Calculated properties

CrTiTaO6 [P42nm], (100) surface, ending in 3 O over CrTiTa, from the bulk band edges | HSE06 | electron affinity 5.0 eV
La2CuO4 [Cmce], (110) surface, ending in La over O, from the bulk band edges | r²SCAN | electron affinity 2.2 eV
Ge5Si11(1 0 0) [Cm], top layer Ge2Si2, then GeSi3 and GeSi3, from the bulk band edges | HSE06 | electron affinity 4.0 eV
Ti3Ni4Sb4(0 0 1) [I-42m], top layer a half layer of Ni, then TiSb2, from the bulk band edges | r²SCAN | electron affinity 3.9 eV
K3P(0001) [P63/mmc], top layer K, then KP, from the bulk band edges | HSE06 | electron affinity 1.4 eV
TiOCl(0 0 1) [Pmmn], top layer Cl, then Ti, from the bulk band edges | r²SCAN+U+rVV10 | electron affinity 4.8 eV
Ag2Ti2P2S11(1 0 1) [Pnma], top layer 2 S, then AgS3, from the bulk band edges | r²SCAN+rVV10 | electron affinity 5.0 eV
Ca2Ni3O8(3 1 0) [C2/m], top layer O, then O and Ni, from the bulk band edges | r²SCAN+U | electron affinity 4.5 eV
fibrous red P(-1 1 1), top layer 12 P, then P, from the bulk band edges | HSE06 | electron affinity 3.6 eV
Ni3Fe4(PO4)6(0 0 1) [P-1], top layer a half layer of O, then FeO, from the bulk band edges | HSE06 | electron affinity 4.8 eV
C16H12CdN10S2(0 0 1) [P-1], top layer H, then CH, H, a half layer of C, a half layer of C, N, C and C, from the bulk band edges | r²SCAN+rVV10 | electron affinity 1.7 eV
InAsO4·H2O(0 0 1) [P-1], top layer O, then O and InH, from the bulk band edges | HSE06 | electron affinity 4.4 eV
AgMg2AlSe4(0 0 1) [I-42m], top layer a half layer of Mg, then 2 Se, from the bulk band edges | HSE06 | electron affinity 4.6 eV
Li2AlO(BO3) [P21/c], (0 0 1) surface plane, top layer O, then B, from the bulk band edges | r²SCAN | electron affinity 1.0 eV
BaZrO3(0 0 1) [I4/mcm], top layer ZrO2, then BaO, from the bulk band edges | r²SCAN | electron affinity 2.0 eV
CaMnF6(1 0 0) [Fm-3m], top layer F, then CaMnF4, from the bulk band edges | r²SCAN+U | electron affinity 5.8 eV
NiCoCr4S8 [F-43m], (110) surface, ending in half a plane of S over half a plane of Cr, half a plane of S and NiCoCr2S4, from the bulk band edges | r²SCAN | electron affinity 5.4 eV
ZnIrF6(0001) [R-3], top layer Zn, then 3 F, from the bulk band edges | HSE06 | electron affinity 7.7 eV
CdZn4Se4S(0 1 0) [Imm2], top layer Zn, then Se, Se, Zn and CdS, from the bulk band edges | HSE06 | electron affinity 4.0 eV
Sn2Te5(1 0 0) [C2/m], top layer SnTe, then Te, from the bulk band edges | HSE06 | electron affinity 4.2 eV
SrY2RhO6 [P21/c], (010) surface, ending in O over O, O and Y, from the bulk band edges | HSE06 | electron affinity 3.2 eV
Ba5Nb2O10 [Cmc21], (010) surface, ending in half a plane of Ba over half a plane of Ba and O, from the bulk band edges | r²SCAN | electron affinity 0.9 eV
painite (CaAl9ZrO15(BO3)), (11-20) surface plane, top layer a half layer of Ca2Zr2B2, then O, from the bulk band edges | HSE06 | electron affinity 0.7 eV
heterosite FePO4(1 0 1), top layer 2 O, then O, from the bulk band edges | r²SCAN+U | electron affinity 5.7 eV